{"compound": "CaPt₂B₂C", "space_group": "I4/mmm", "system": "neutral Pt on the B site (Pt(B)), 30-atom supercell, referenced to the pure elements", "method": "GGA-PBEsol", "defect formation energy [eV]": 3.07}